Computed values

LaCu2Si2 (I4/mmm), r2SCAN lattice parameters and atomic positions; PBEsol + Boltzmann transport with a constant mean free path (remark: the same calculation in r2SCAN missed its lab check); ordinary weak-field Hall coefficient at 295 K (negative if electron-like) (field along a) 4.05 ×10⁻¹⁰ m³/C; ordinary weak-field Hall coefficient at 295 K (negative if electron-like) (field along c) 1.98 ×10⁻¹⁰ m³/C; ordinary weak-field Hall coefficient at 295 K (negative if electron-like) (averaged over directions) 3.36 ×10⁻¹⁰ m³/C
Cu2ZrIn (Fm-3m), r2SCAN lattice parameters and atomic positions; HSE06 + Boltzmann transport with a constant relaxation time (remark: the same calculation in r2SCAN missed its lab check on Hall coefficients for a constant mean free path); ordinary weak-field Hall coefficient at 295 K (negative if electron-like) -2.19 ×10⁻¹⁰ m³/C
BaNb7O9 (P4/mmm), r2SCAN structure; r²SCAN + Boltzmann transport with a constant relaxation time (remark: this method missed its lab check on Hall coefficients for a constant mean free path; so anisotropic that a polycrystal's value can lie far from the mean); ordinary weak-field Hall coefficient at 295 K (negative if electron-like) (field along a) 1.15 ×10⁻¹⁰ m³/C; ordinary weak-field Hall coefficient at 295 K (negative if electron-like) (field along c) -2.45 ×10⁻¹⁰ m³/C; ordinary weak-field Hall coefficient at 295 K (negative if electron-like) (averaged over directions) -0.047 ×10⁻¹⁰ m³/C
Lu5Si3 (P63/mcm), r2SCAN lattice parameters and atomic positions; r²SCAN + Boltzmann transport with a constant relaxation time (remark: this method missed its lab check on Hall coefficients for a constant mean free path); ordinary weak-field Hall coefficient at 295 K (negative if electron-like) (field along a) -16.2 ×10⁻¹⁰ m³/C; ordinary weak-field Hall coefficient at 295 K (negative if electron-like) (field along c) -28.5 ×10⁻¹⁰ m³/C; ordinary weak-field Hall coefficient at 295 K (negative if electron-like) (averaged over directions) -20.3 ×10⁻¹⁰ m³/C
Ni13In9 (C2/m), r2SCAN structure, axes b < c < a; PBEsol + Boltzmann transport with a constant mean free path (remark: the same calculation in r2SCAN missed its lab check); ordinary weak-field Hall coefficient at 295 K (negative if electron-like) (averaged over directions) -1.12 ×10⁻¹⁰ m³/C
Ni2CuSb (Fm-3m), r2SCAN lattice parameters and atomic positions; HSE06 + Boltzmann transport with a constant relaxation time (remark: the same calculation in r2SCAN missed its lab check on Hall coefficients for a constant mean free path; the lattice has imaginary phonons at 295 K in one or more functionals); ordinary weak-field Hall coefficient at 295 K (negative if electron-like) 0.411 ×10⁻¹⁰ m³/C
BaCu6As2 (P4/mmm), r2SCAN structure; PBEsol + Boltzmann transport with a constant relaxation time (remark: the same calculation in r2SCAN missed its lab check on Hall coefficients for a constant mean free path); ordinary weak-field Hall coefficient at 295 K (negative if electron-like) (field along a) 5.47 ×10⁻¹⁰ m³/C; ordinary weak-field Hall coefficient at 295 K (negative if electron-like) (field along c) -3.88 ×10⁻¹⁰ m³/C; ordinary weak-field Hall coefficient at 295 K (negative if electron-like) (averaged over directions) 2.36 ×10⁻¹⁰ m³/C
CaCuIn2 (Cmcm), structure optimized with r2SCAN, axes chosen so that b > c > a; r²SCAN with spin–orbit coupling + Boltzmann transport with a constant mean free path (remark: the same calculation in r2SCAN missed its lab check); ordinary weak-field Hall coefficient at 295 K (negative if electron-like) (field along a) -3.79 ×10⁻¹⁰ m³/C; ordinary weak-field Hall coefficient at 295 K (negative if electron-like) (field along b) 3.32 ×10⁻¹⁰ m³/C; ordinary weak-field Hall coefficient at 295 K (negative if electron-like) (field along c) 2.51 ×10⁻¹⁰ m³/C; ordinary weak-field Hall coefficient at 295 K (negative if electron-like) (averaged over directions) 0.681 ×10⁻¹⁰ m³/C
Lu3TlC (Pm-3m), r2SCAN lattice parameters and atomic positions; r²SCAN with spin–orbit coupling + Boltzmann transport with a constant relaxation time (remark: the same calculation in r2SCAN missed its lab check on Hall coefficients for a constant mean free path; its Fermi surface is small, so slight doping could change this greatly); ordinary weak-field Hall coefficient at 295 K (negative if electron-like) -153 ×10⁻¹⁰ m³/C
tetratin triphosphide (R-3m), r2SCAN lattice parameters and atomic positions; r²SCAN + Boltzmann transport with a constant mean free path (remark: this method missed its lab check; the mean Hall coefficient's sign depends on the scattering that is assumed); ordinary weak-field Hall coefficient at 295 K (negative if electron-like) (field along a) 1.98 ×10⁻¹⁰ m³/C; ordinary weak-field Hall coefficient at 295 K (negative if electron-like) (field along c) 3.53 ×10⁻¹⁰ m³/C; ordinary weak-field Hall coefficient at 295 K (negative if electron-like) (averaged over directions) 2.49 ×10⁻¹⁰ m³/C
K3Hg11 (Immm), r2SCAN structure, axes a < b < c; r²SCAN with spin–orbit coupling + Boltzmann transport with a constant relaxation time (remark: the same calculation in r2SCAN missed its lab check on Hall coefficients for a constant mean free path; the mean Hall coefficient's sign depends on the scattering that is assumed); ordinary weak-field Hall coefficient at 295 K (negative if electron-like) (field along a) -5.66 ×10⁻¹⁰ m³/C; ordinary weak-field Hall coefficient at 295 K (negative if electron-like) (field along b) 2.53 ×10⁻¹⁰ m³/C; ordinary weak-field Hall coefficient at 295 K (negative if electron-like) (field along c) -2.08 ×10⁻¹⁰ m³/C; ordinary weak-field Hall coefficient at 295 K (negative if electron-like) (averaged over directions) -1.74 ×10⁻¹⁰ m³/C
C49 hafnium disilicide (Cmcm), r2SCAN-optimized geometry with lattice parameters c < a < b; LAK + Boltzmann transport with a constant relaxation time (remark: the same calculation in r2SCAN missed its lab check on Hall coefficients for a constant mean free path; so anisotropic that a polycrystal's value can lie far from the mean); ordinary weak-field Hall coefficient at 295 K (negative if electron-like) (field along a) -16.7 ×10⁻¹⁰ m³/C; ordinary weak-field Hall coefficient at 295 K (negative if electron-like) (field along b) -1.87 ×10⁻¹⁰ m³/C; ordinary weak-field Hall coefficient at 295 K (negative if electron-like) (field along c) -20.0 ×10⁻¹⁰ m³/C; ordinary weak-field Hall coefficient at 295 K (negative if electron-like) (averaged over directions) -12.8 ×10⁻¹⁰ m³/C